First-principles data

Calculations on Ta2W3Mo2 (R-3m) (-2% biaxial strain in the (0001) plane) with EAM (force field) yield an E_strain of 18.83 meV atom⁻¹ and an average in-plane normal stress (+ tensile, − compressive) of -9.316 GPa.

With PET-MAD-S 1.6 (machine-learned potential), we obtain for Sc₆As₄TeS (C2/m) (+2% uniaxial strain along [001], other dimensions held) an E_strain of 3.891 meV atom⁻¹ and a longitudinal stress in uniaxial tension (+) or compression (−) of 2.924 GPa.

Calculations on Mg₆Rh₂Pt (P3̄m1) (+2% biaxial strain in the (0001) plane, other dimensions held) with PET-OMAD-S (machine-learned potential) yield an E_strain of 8.422 meV atom⁻¹ and an average in-plane normal stress (+ tensile, − compressive) of 3.880 GPa.

With DFT-r2SCAN, we obtain for LaAu₂CdGa₂ (P3̄m1) (-1.5% uniaxial strain along [0001]) (remark: doubtful) an E_strain of 1.121 meV atom⁻¹.

With SevenNet-l3i5 (machine-learned potential), we obtain for Cs₂CaZn₂S₄ (C2/m) (-1% uniaxial strain along [010]) an E_strain of 0.406 meV atom⁻¹ and a longitudinal stress in uniaxial tension (+) or compression (−) of -0.476 GPa.

With DFT-PBEsol, we obtain for DyAgCu₄ (F4̄3m) (-1% biaxial strain in the (111) plane) (remark: doubtful: the reference from which the result counts may be unsound) an E_strain of -18.72 meV atom⁻¹.

With DFT-r2SCAN, we obtain for Rb₂Al₂BiAsH₂ (Pm) (-2.4% uniaxial strain along [010]) an E_strain of 2.827 meV atom⁻¹ and a longitudinal stress in uniaxial tension (+) or compression (−) of -1.432 GPa.

With PET-OMat-S (machine-learned potential), we obtain for an atomically thin sheet of tungsten disulphide (-1% biaxial strain in its plane) an E_strain of 3.078 meV atom⁻¹ and an average in-plane stress (tensile positive) of -1.708 N/m.

With GFN1-xTB (tight binding), we obtain for Ga4TiO8 (C2/m) (+1.5% shear strain between [001] and [010]) (remark: doubtful: it relaxed to a cell whose proportions differ from the given one's by over 8%) an E_strain of 0.317 meV atom⁻¹ and a τ of 0.562 GPa.

With BLYP, we obtain for Ca₅Bi₂O₂ (P4/mmm) (+2.4% biaxial strain in the (001) plane) an E_strain of 9.329 meV atom⁻¹ and an average in-plane normal stress (+ tensile, − compressive) of 2.479 GPa.

With MACE-MPA-0 (machine-learned potential), we obtain for cubic perovskite SrNbO₃ (+2% biaxial strain in the (001) plane) an E_strain of 11.76 meV atom⁻¹ and an average in-plane normal stress (+ tensile, − compressive) of 6.650 GPa.

Calculations on Ge5Si4C3 (Pm) (+5.4% shear strain between [001] and [010]) with SevenNet-0 (machine-learned potential) yield an E_strain of 4.339 meV atom⁻¹ and a τ of 1.504 GPa.